## copper (Cu) [#225], sheared along [1-10] on (110), cell otherwise free to relax
r2SCAN results
strain energy at 1.4% shear strain: 0.2 meV per atom
strain energy at 3.5% shear strain: 1.3 meV per atom
strain energy at 7% shear strain: 4.8 meV per atom
strain energy at 10.5% shear strain: 10.1 meV per atom
strain energy at 12.2% shear strain: 13.2 meV per atom
strain energy at 14% shear strain: 16.4 meV per atom

## aluminum (Al) [#225], under uniaxial compression along [111], all other stress components relaxed
r2SCAN results
remark: past the first instability in r2SCAN
E<sub>strain</sub> at 14% compressive strain: 154.6 meV per atom
E<sub>strain</sub> at 15% compressive strain: 177.1 meV per atom
E<sub>strain</sub> at 16% compressive strain: 199.4 meV per atom

## gallium oxide (Ga<sub>2</sub>O<sub>3</sub>) [#12], monoclinic β-gallia structure, b < c < a, β = 104°, isotropic in-plane tensile strain in (001), stress-free along the normal
r2SCAN results
remark: past the first instability in r2SCAN
energy relative to the unstrained crystal at 6% in-plane biaxial strain: 80.2 meV per atom
energy relative to the unstrained crystal at 8% in-plane biaxial strain: 139.4 meV per atom
energy relative to the unstrained crystal at 10% in-plane biaxial strain: 211.2 meV per atom
energy relative to the unstrained crystal at 11% in-plane biaxial strain: 249.8 meV per atom
energy relative to the unstrained crystal at 12% in-plane biaxial strain: 286.7 meV per atom

## silicon (Si) [#227], ordered alloy with As substituting for 1 of 16 Si atoms, electrically neutral F-43m cell of Si<sub>15</sub>As, tensile test along [111], fully relaxed apart from the imposed strain
r2SCAN results
E<sub>strain</sub> at tensile strain ε = 15%: 187.8 meV per atom
E<sub>strain</sub> at tensile strain ε = 17.5%: 240.5 meV per atom
E<sub>strain</sub> at tensile strain ε = 20%: 293.7 meV per atom
E<sub>strain</sub> at tensile strain ε = 22.5%: 344.5 meV per atom